Calculations on K2EuWO4(PO4) (Ibca, orthorhombic) with r2SCAN meta-GGA yield a first-neighbor distance r(P–O) of 1.53 Å, a first-neighbor distance r(W–O) of 1.77 Å, a first-neighbor distance r(Eu–O) of 2.34 Å and a first-neighbor distance r(K–O) of 2.68 Å.

Calculations on K2MgPuSe4 (P2/m, monoclinic) with r2SCAN+rVV10 yield an average volume of potassium atoms by Bader partitioning of 21.2 Å^3, an average volume of magnesium atoms by Bader partitioning of 6.5 Å^3, an average volume of plutonium atoms by Bader partitioning of 20.0 Å^3 and an average volume of selenium atoms by Bader partitioning of 37.9 Å^3.

With r2SCAN+rVV10 shifted to the HSE06 gap, we obtain for Rb2LaBiSe4 (P2/m, monoclinic) a calculated onset energy in excess of the band gap E_g of 0.31 eV, a direct absorption onset at α = 10 μm⁻¹ of 3.05 eV, an absorption coefficient at 589 nm from direct transitions of 0.00 per μm and a photovoltaic efficiency limit of a 0.5 μm film from direct optical transitions of 8.5 %.

With r2SCAN meta-GGA, we obtain for MgNi4Bi (F-43m) a Ni 3d PDOS at E_F (states/eV/Ni atom) of 0.91, a Bi 6s PDOS at E_F (states/eV/Bi atom) of 0.029 and a Bi 6p PDOS at E_F (states/eV/Bi atom) of 0.55.